Calculated properties

With r²SCAN with a full core hole, we obtain for an O atom (of a hydroxyl; neighbours Zn at 2.09 Å (which has 4 O), In at 2.18 Å (5 O), In at 2.23 Å (5 O); H at 1.027 Å; 1.03 Å from the defect) at interstitial H (charge +1; as a hydroxyl; nearest metals In at 2.4 Å, In at 2.6 Å, Zn at 2.8 Å, Zn at 2.8 Å and Ga at 2.8 Å) in a-InGaZnO<sub>4</sub> (cooling rate 270 K/ps) (remark: such values missed their lab check; a learned potential made the glass) a defect-induced shift of the same atom's O K-edge onset of 1.81 eV and an O K-edge XAS centroid shift vs. the same atom in the defect-free structure of 0.88 eV.